Crystal, Symmetry, Functional, Density of states at the Fermi level [per eV per atom]
YCo2Si4, No. 62, r2SCAN meta-GGA, 0.24